First-principles data

[Cu(C4H5NO4)(H2O)3]⁰(aq) (octahedral, doublet, ligand bound by 1 amine N and 2 carboxyl O; ligand, in any protonation state: iminodiacetate) was studied in ωB97M-V/SMD//B3LYP-D4 with no outer waters, where its Cu-O(carboxyl) bond order (Wiberg) equals 0.21, its Wiberg bond index between Cu and the amine N of the ligand equals 0.25, its min. Cu–O(aqua) Wiberg bond order (WBO) equals 0.05 and its maximum Cu–OH₂ Wiberg bond index equals 0.15.